Computed values

Compound	Symmetry	System	Functional	Computed band gap [eV]	expt.
wurtzite ZnSe	-	biaxial ε∥ = -2.4%, (10-10) plane	HSE06@PBE	2.23	unstrained ZnSe (wurtzite, P63mc): band gap 2.8 eV (0 K, direct)
Mg2Ge2N3Cl3	#146	using the Cd2Ge2N3Cl3 cell parameters	HSE06@PBE	2.59	-